WNb2Rh3 (space group P4/mmm, #123) | HSE06 hybrid DFT (remark: without LO-TO splitting) | maximum zone-center phonon frequency (no LO-TO splitting) 225 cm-1
Cd2Be2S3Se (space group R3m) | r2SCAN meta-GGA | static k value 9.1
AgAuI2 (space group P63/mmc, #194) | DFT (PBEsol) (remark: doubtful) | average high-frequency dielectric constant 5.789 | directionally averaged long-wavelength refractive index 2.406
RbMg4P2Bi (space group R-3m, #166) | HSE06 hybrid DFT | calculated lowest direct band-gap energy E_dir 1.499 eV | hole eff. mass (directional harmonic avg.) 0.225 m_0
Sc2NbGaC (space group P4/mmm, #123) | SCAN | calculated bandgap 0.00 eV
PbGe4SSe4 (space group R3m, #160) | DFT (PBEsol) | lowest zone-center optical phonon frequency (negative if imaginary) 35.28 cm-1
Ag2HgGeS2Te2 (space group C2, #5), uniaxially strained by -3% along [010] | mBJ | calculated lowest direct band-gap energy E_dir 0.668 eV
LN-type zinc metatitanate, uniaxially strained by -1.5% along [0001] | r2SCAN meta-GGA | calculated bandgap 3.28 eV; vs measured: unstrained ZnTiO3 (R-3): band gap 3.06 eV
Na3ClBr2 (space group P-3m1, #164) | DFT-LDA | elastic constant C13 20.82 GPa | elastic constant C33 40.66 GPa | elastic constant C44 20.13 GPa | VRH Poisson's ratio 0.273 | polycrystalline longitudinal sound velocity 3.877 km s⁻¹ | transverse acoustic velocity vT in polycrystalline form 2.166 km s⁻¹
TiAu4 (space group I4/m, #87), biaxially strained by +2.4% in the (110) plane | HSE06 hybrid DFT | strain energy 10.50 meV atom⁻¹ | average of the two in-plane principal stresses (tension taken as positive) 4.055 GPa
α-Ti (space group P63/mmc), +1.5% shear strain between [11-20] and [1-100] | DFT (PBEsol) | D(E) averaged from about 0.2 eV below to about 0.2 eV above EF 1.136 states/eV per atom | mean Fermi speed 2.683 10⁵ m/s | strain energy 0.750 meV atom⁻¹ | stress in shear 0.775 GPa
NbV3O10 (space group Pm, #6) | MACE-MPA-0+D3(BJ) (machine-learned potential) | Debye temperature (elastic) 448.2 K
BaMnWO6 (space group P312, #149), uniaxially strained by -1% along [11-20] | GW (G₀W₀@r2SCAN) | calculated bandgap 3.67 eV
Ga3AlP2Sb2 (space group R3m, #160) | DFT-LDA | bulk modulus K 67 GPa
cadmium metaborate (space group Cccm, #66), uniaxially strained by +0.8% along [100] | HSE06+BSE | BSE refractive index at 589 nm 1.879
Ba2SrRuO6 (space group I4/m, #87) | HISS (remark: not the ground state; doubtful) | calculated bandgap 1.41 eV